Computed values

## PbZnSe2 (I-42d)
WC results
calculated bandgap energy: 0.75 eV

## monoclinic AuAgPd8 (P2/m)
EAM (force field) results
volume: 15.1 Å^3/atom

## B3 BeSe, (111) in-plane biaxial strain of -2%
TASK results
hole eff. mass (directional harmonic avg.): 0.376 mₑ

## rhombohedral ZnBe2Mg2Te5 (R3m), pressure: 2 GPa
PBEsol results
calculated bandgap energy: 0.00 eV

## tetragonal PbCo2Mg (P4/mmm)
LDA results
remark: without LO-TO splitting
highest optical phonon frequency at Γ: 309 cm⁻¹

## Ni5Cu2Al7 (Cmmm)
PET-OMat-S (machine-learned potential) results
volume: 12.3 Å^3/atom

## cubic IrSb (Fm-3m)
HSE06 results
DOS near EF (about ±0.2 eV): 0.470 states/eV per atom
Fermi-surface average of vF: 8.736 10⁵ m/s

## CaIrO3-type Al2O3 (Cmcm), at 6 GPa
HSE06+BSE results
refractive index at 589 nm including excitonic effects: 1.842
measured: Al2O3 (α (corundum), R-3c) at ambient pressure: refractive index = 1.765 (at 589 nm, single value)